According to r2SCAN+rVV10//rev-vdW-DF2, Ru(CH3NC(CH3)NCH2)(Me-amd)(CO)2 adsorbed on Ru(0001) (Me-amd: N,N'-dimethylacetamidinate) (remark: the same calculation in rev-vdW-DF2 missed its lab check; some starts fell apart, so it may be short-lived) has a formation energy w.r.t. Ru(s) + CH4(g) + NH3(g) + H2O(g) + H2(g) of 9.64 eV.

According to optB88-vdW//rev-vdW-DF2, SiHBr2 adsorbed on Si-terminated ZrSi2(021) (axes c < a < b) (remark: the same calculation in rev-vdW-DF2 missed its lab check) has a formation energy referenced to gas-phase HBr, SiH4 and H2 of -2.79 eV.

According to HSE06 (relaxed in HSE06), interstitial O in amorphous In-Ga oxide (In:Ga = 1:1) (at a site where it rests at charge 0 as a peroxide ion, with O bonded to Ga at 1.90 Å, In at 2.43 Å, and O bonded to In at 2.12 Å, In at 2.14 Å, Fermi level at the conduction band minimum, against ½O2) (remark: a learned potential made the glass; not checked against measurements, and a related check on crystals missed; one site in one model) has a formation energy in charge state 0 of 1.06 eV, a formation energy in charge state -1 of 0.66 eV and a formation energy in charge state -2 of -0.45 eV.

At the HISS level, Cl at an interstitial site in amorphous In-Ga-Zn oxide (In:Ga:Zn = 1:1:4 at. ratio) (at a site where it rests at charge -1 as a chloride ion, with Cl bonded to Zn at 2.50 Å, Zn at 2.83 Å, In at 2.84 Å, Fermi level at the conduction band minimum, against ½Cl2) (remark: a learned potential made the glass; not checked against measurements; one site in one model) shows a formation energy in charge state -1 of -1.56 eV.